Task: estimate the r²SCAN result for Cs<sub>3</sub>K<sub>2</sub>AgSb<sub>2</sub> in R-3m, No. 166 (-4.5% (0001) biaxial strain, out-of-plane dimension fixed).
Answer: lowest zone-center optical phonon frequency (negative if imaginary) 43.20 cm^-1

Q: What does r²SCAN give for Mn2B in I4/mcm (+2% biaxial strain in the (100) plane)?
A: The lowest zone-center optical phonon frequency (negative if imaginary) is 202.6 cm^-1.

Q: What does rVV10 give for 2H-tungsten disulfide (+4.5% [0001]/[1-100] shear strain)?
A: The lowest zone-center optical phonon frequency (negative if imaginary) is 19.77 cm^-1.

Q: What does PET-OMAD-S (machine-learned potential) give for CGe<sub>3</sub>Si<sub>6</sub> in Imm2, No. 44?
A: The lowest zone-center optical phonon frequency (negative if imaginary) is 73.67 cm^-1.